Relaxed structures from a DFT study of a free-standing (101) film of 5 cation layers cut from tetragonal (P42/nmc) Hf0.5Zr0.5O2; indexed on a 3.6 × 3.6 × 5.2 Å cell, Hf and Zr in alternate planes, with 2 H2O taken up on each face per 45 Å² cell

They can include metastable forms, forms that only their symmetry keeps from distorting, and reference structures, such as a clean host or a free molecule. Many lattices were held, and may come from another functional. Learned potentials proposed many of the starting structures, and made any amorphous part.

A film (8 H, 10 Hf, 44 O and 10 Zr atoms), relaxed in r2SCAN+rVV10:
72
Lattice="7.1594 0 0 3.5797 6.2971 0 0 0 31.1" pbc="T T F"
H 5.655 1.595 6.976
H 2.164 0.725 7.224
O 1.476 1.162 7.735
O 5.229 1.973 7.747
H 0.204 0.197 7.993
H 5.381 3.392 8.179
O 10.225 6.056 8.526
O 5.44 4.189 8.815
O 9.028 3.621 9.133
O 3.563 0.112 9.2
Zr 5.389 1.165 9.633
Zr 1.986 1.51 9.674
Hf 7.313 4.461 9.737
Hf 3.604 4.545 9.879
O 7.125 2.221 10.135
O 3.814 2.451 10.264
O 9.054 5.656 10.684
O 4.947 5.988 10.653
O 6.984 4.356 11.693
O 1.876 1.787 12.031
O 3.573 4.351 11.979
O 5.433 1.578 12.094
Zr 5.377 5.652 12.641
Hf 3.704 2.446 12.694
Hf 7.205 2.513 12.697
Zr 9.038 5.687 12.747
O 3.596 0.201 13.251
O 7.228 0.293 13.311
O 5.428 3.749 13.569
O 8.739 3.836 13.595
O 3.534 2.345 14.724
O 7.136 2.329 14.78
O 8.996 5.952 15.044
O 5.389 5.921 15.065
Zr 5.422 3.617 15.636
Zr 8.947 3.638 15.632
Hf 3.611 0.469 15.65
Hf 7.201 0.484 15.652
O 3.604 4.473 16.233
O 7.186 4.518 16.215
O 1.763 1.751 16.521
O 5.32 1.754 16.532
O 3.586 0.308 17.693
O 7.072 0.307 17.728
O 5.426 3.861 17.981
O 8.96 3.941 18.021
Hf 3.658 4.71 18.497
Zr 1.817 1.594 18.57
Zr 5.39 1.573 18.629
Hf 7.177 4.756 18.678
O 7.198 2.447 19.195
O 3.594 2.49 19.172
O 5.387 5.991 19.37
O 8.721 6.066 19.631
O 3.595 4.637 20.52
O 6.914 4.488 20.744
O 1.87 1.762 20.834
O 5.362 2.037 21.019
Hf 3.546 2.839 21.384
Zr 5.369 5.875 21.439
Hf 7.305 2.597 21.537
Zr 8.913 5.844 21.699
O 7.179 0.475 21.956
O 3.498 0.409 22.236
O 8.973 3.869 22.276
O 4.734 4.175 22.692
H 5.41 3.736 23.255
O 6.759 2.695 23.54
O 5.506 0.303 23.923
H 6.056 1.13 23.921
H 4.604 0.58 24.124
H 7.426 3.094 24.105

A film (8 H, 10 Hf, 44 O and 10 Zr atoms), relaxed in r2SCAN+rVV10:
72
Lattice="7.1594 0 0 3.5797 6.2971 0 0 0 31" pbc="T T F"
H 5.412 2.413 7.017
H 7.482 1.562 7.203
O 5.726 1.562 7.343
O 1.3 1.729 7.331
H 8.577 2.698 7.351
H 3.495 0.073 7.471
O 3.453 0.044 8.431
O 8.956 3.776 8.848
O 5.347 3.749 8.904
O 7.207 0.085 8.962
Zr 5.442 1.417 9.368
Zr 1.732 1.346 9.556
Hf 3.569 4.48 9.553
Hf 7.158 4.521 9.678
O 3.592 2.178 10.07
O 7.149 2.375 10.098
O 8.699 5.882 10.42
O 5.629 5.84 10.493
O 3.57 4.409 11.556
O 7.191 4.343 11.722
O 1.761 1.698 11.842
O 5.385 1.663 11.947
Hf 3.577 2.509 12.491
Hf 7.147 2.474 12.537
Zr 5.38 5.658 12.518
Zr 8.921 5.699 12.465
O 7.174 0.223 13.092
O 3.555 0.272 13.098
O 5.312 3.791 13.383
O 9.031 3.792 13.375
O 3.596 2.342 14.562
O 7.163 2.357 14.569
O 8.945 5.952 14.847
O 5.37 5.912 14.874
Zr 8.958 3.628 15.418
Hf 3.57 0.486 15.455
Hf 7.163 0.471 15.461
Zr 5.361 3.661 15.464
O 7.182 4.502 16.042
O 3.556 4.502 16.063
O 5.376 1.737 16.306
O 1.806 1.763 16.31
O 3.508 0.315 17.528
O 7.257 0.312 17.51
O 8.933 3.818 17.832
O 5.381 3.955 17.776
Zr 5.352 1.572 18.325
Zr 1.794 1.621 18.407
Hf 3.545 4.717 18.436
Hf 7.189 4.731 18.411
O 3.635 2.504 18.923
O 7.088 2.46 18.994
O 8.984 5.985 19.11
O 5.36 5.969 19.364
O 3.344 4.539 20.549
O 7.415 4.548 20.494
O 5.324 1.68 20.656
O 1.806 2.154 20.661
Hf 7.053 2.613 21.219
Zr 8.937 5.942 21.263
Hf 3.656 2.626 21.358
Zr 5.364 5.768 21.352
O 3.476 0.474 21.848
O 7.252 0.53 21.838
O 5.416 3.834 21.967
O 8.894 5.122 23.134
O 3.139 2.815 23.315
O 7.691 2.939 23.253
H 7.964 3.929 23.325
H 8.578 2.541 23.44
H 9.662 4.633 23.472
H 3.729 2.456 23.983

A film (8 H, 10 Hf, 44 O and 10 Zr atoms), relaxed in r2SCAN+rVV10:
72
Lattice="7.1594 0 0 3.5797 6.2971 0 0 0 31.1" pbc="T T F"
H 1.777 2.324 6.987
H 5.343 2.324 6.987
O 1.78 1.446 7.374
O 5.348 1.446 7.374
H 3.562 0.069 7.631
H 7.142 0.063 7.626
O 3.563 6.18 8.575
O 7.142 6.178 8.58
O 5.352 3.642 8.987
O 8.939 3.642 8.987
Zr 1.777 1.357 9.376
Zr 5.356 1.357 9.376
Hf 3.566 4.379 9.69
Hf 7.146 4.371 9.682
O 3.566 2.151 10.09
O 7.146 2.156 10.068
O 5.344 5.803 10.458
O 8.938 5.802 10.457
O 3.562 4.295 11.685
O 7.14 4.294 11.673
O 1.767 1.649 12.015
O 5.366 1.649 12.013
Zr 5.359 5.668 12.513
Zr 8.938 5.67 12.512
Hf 3.567 2.426 12.617
Hf 7.146 2.444 12.634
O 3.568 0.195 13.113
O 7.147 0.184 13.162
O 5.363 3.798 13.469
O 8.916 3.799 13.467
O 3.557 2.308 14.642
O 7.136 2.312 14.664
O 5.374 5.949 14.966
O 8.922 5.953 14.969
Zr 5.362 3.66 15.513
Zr 8.94 3.658 15.508
Hf 7.15 0.44 15.561
Hf 3.567 0.468 15.612
O 3.57 4.504 16.078
O 7.153 4.48 16.154
O 1.787 1.783 16.435
O 5.313 1.79 16.445
O 7.12 0.297 17.604
O 3.532 0.302 17.651
O 8.992 3.943 17.949
O 5.322 3.967 17.961
Zr 1.798 1.68 18.469
Zr 5.384 1.664 18.475
Hf 7.166 4.706 18.578
Hf 3.571 4.789 18.594
O 7.164 2.529 18.901
O 3.591 2.449 19.189
O 5.269 6.122 19.44
O 8.929 6.078 19.411
O 7.07 4.572 20.607
O 3.502 4.594 20.669
O 1.734 2.043 21.018
O 5.491 1.975 20.961
Zr 5.385 6.026 21.425
Zr 8.996 6.018 21.427
Hf 3.649 2.684 21.5
Hf 7.179 2.814 21.888
O 3.592 0.56 21.989
O 7.181 0.449 22.177
O 5.433 4.178 22.521
O 8.591 4.369 22.635
H 9.159 4.003 23.344
H 5.16 3.996 23.432
O 3.417 2.888 23.505
O 7.133 2.527 23.854
H 7.042 1.607 24.113
H 3.13 2.172 24.075

A film (8 H, 10 Hf, 44 O and 10 Zr atoms), relaxed in r2SCAN+rVV10:
72
Lattice="7.1594 0 0 3.5797 6.2971 0 0 0 31.1" pbc="T T F"
H 1.784 2.326 6.988
H 5.364 2.327 6.989
O 1.783 1.447 7.374
O 5.363 1.447 7.374
H 3.578 0.064 7.628
H 7.158 0.065 7.628
O 3.575 6.178 8.577
O 7.154 6.178 8.577
O 5.37 3.642 8.988
O 8.949 3.642 8.988
Zr 1.789 1.357 9.375
Zr 5.369 1.357 9.375
Hf 3.581 4.375 9.687
Hf 7.16 4.375 9.688
O 3.579 2.153 10.079
O 7.159 2.153 10.08
O 5.365 5.803 10.458
O 8.944 5.803 10.458
O 3.578 4.294 11.68
O 7.158 4.295 11.681
O 1.79 1.65 12.017
O 5.369 1.65 12.017
Zr 5.368 5.671 12.514
Zr 8.948 5.67 12.514
Hf 3.579 2.436 12.63
Hf 7.159 2.436 12.629
O 3.579 0.19 13.142
O 7.158 0.191 13.141
O 5.368 3.8 13.47
O 8.949 3.8 13.47
O 3.58 2.312 14.657
O 7.16 2.312 14.656
O 5.368 5.951 14.975
O 8.949 5.951 14.975
Zr 5.368 3.661 15.513
Zr 8.948 3.661 15.513
Hf 3.579 0.455 15.593
Hf 7.158 0.456 15.594
O 3.579 4.493 16.124
O 7.158 4.493 16.122
O 1.789 1.788 16.445
O 5.371 1.788 16.445
O 3.581 0.301 17.632
O 7.16 0.301 17.634
O 5.37 3.956 17.951
O 8.947 3.956 17.951
Zr 1.788 1.678 18.478
Zr 5.368 1.678 18.478
Hf 3.578 4.739 18.584
Hf 7.158 4.742 18.584
O 3.579 2.502 19.056
O 7.158 2.499 19.067
O 5.371 6.094 19.423
O 8.949 6.094 19.422
O 3.579 4.588 20.636
O 7.159 4.59 20.638
O 1.792 1.99 21
O 5.367 1.99 21
Zr 5.37 6.024 21.416
Zr 8.949 6.024 21.416
Hf 3.58 2.759 21.723
Hf 7.159 2.756 21.709
O 3.58 0.499 22.1
O 7.159 0.501 22.094
O 5.361 4.192 22.522
O 8.953 4.192 22.522
H 5.377 3.987 23.467
H 8.944 3.987 23.467
O 3.579 2.665 23.717
O 7.158 2.674 23.705
H 3.573 1.792 24.112
H 7.153 1.804 24.108

A film (8 H, 10 Hf, 44 O and 10 Zr atoms), relaxed in r2SCAN+rVV10:
72
Lattice="7.1594 0 0 3.5797 6.2971 0 0 0 31" pbc="T T F"
H 5.378 2.337 7.024
H 1.793 2.352 7.016
O 1.811 1.471 7.396
O 5.4 1.461 7.417
H 3.616 0.09 7.657
H 7.159 0.091 7.661
O 3.604 6.199 8.608
O 7.173 6.201 8.605
O 5.386 3.659 9.022
O 8.958 3.663 9.011
Zr 1.805 1.374 9.396
Zr 5.384 1.376 9.421
Hf 3.591 4.393 9.712
Hf 7.172 4.4 9.715
O 3.588 2.176 10.1
O 7.178 2.171 10.125
O 5.394 5.823 10.484
O 8.969 5.816 10.489
O 3.608 4.314 11.704
O 7.18 4.316 11.709
O 1.809 1.662 12.048
O 5.373 1.665 12.024
Zr 5.376 5.679 12.542
Zr 8.959 5.68 12.55
Hf 7.167 2.447 12.626
Hf 3.593 2.458 12.658
O 3.59 0.201 13.178
O 7.166 0.216 13.153
O 5.39 3.804 13.49
O 8.99 3.81 13.49
O 3.632 2.322 14.686
O 7.188 2.336 14.661
O 5.356 5.943 14.969
O 8.969 5.972 14.998
Zr 8.927 3.642 15.538
Zr 5.377 3.655 15.54
Hf 3.564 0.453 15.581
Hf 7.175 0.494 15.606
O 7.156 4.526 16.111
O 3.57 4.477 16.173
O 1.811 1.778 16.44
O 5.471 1.794 16.489
O 3.574 0.354 17.612
O 0.176 0.289 17.651
O 8.892 3.858 17.91
O 5.387 3.973 17.995
Hf 3.499 4.721 18.445
Zr 1.781 1.617 18.531
Zr 5.324 1.661 18.528
Hf 7.177 4.794 18.615
O 3.566 2.558 19.13
O 7.126 2.367 19.207
O 8.948 6.053 19.272
O 5.673 6.112 19.556
O 3.551 4.764 20.477
O 7.56 4.434 20.598
O 5.214 1.737 20.934
O 1.87 1.99 21.096
Zr 8.937 5.906 21.387
Hf 3.612 2.994 21.453
Zr 5.363 5.949 21.544
Hf 7.021 2.632 21.553
O 7.16 0.522 22.08
O 5.402 3.994 22.095
O 3.602 0.048 22.385
O 9.543 4.32 22.655
H 8.88 3.886 23.241
H 3.816 1.198 23.291
O 3.816 2.203 23.525
O 7.46 2.879 23.511
H 4.648 2.477 23.933
H 7.836 2.133 23.984
